DFT results

Crystal	Symmetry	Case	Theory	Result
platinum sulfide PtS	P4₂/mmc, No. 131	temperature: 600	Boltzmann equation in r2SCAN	BTE-calculated mean phonon thermal conductivity κph at 600 K using the r²SCAN functional 33.10 W/(m K); minimum principal component of κph(600 K) from the BTE at the r²SCAN level 32.65 W/(m K); lattice thermal conductivity anisotropy ratio κ_max/κ_min at 600 K (BTE, r2SCAN) 1.02; r2SCAN BTE mode-averaged phonon linewidth normalized by frequency at 600 K 0.51 %; relative coherence contribution to the lattice thermal conductivity at 600 K (BTE, r2SCAN) 0.27 %
chalcopyrite CdSiAs₂	-	temperature: 600	Boltzmann equation in r2SCAN+rVV10	BTE-calculated mean phonon thermal conductivity κph at 600 K using the r²SCAN functional 3.25 W/(m K); minimum principal component of κph(600 K) from the BTE at the r²SCAN level 2.98 W/(m K); lattice thermal conductivity anisotropy ratio κ_max/κ_min at 600 K (BTE, r2SCAN) 1.14; r2SCAN BTE mode-averaged phonon linewidth normalized by frequency at 600 K 2.36 %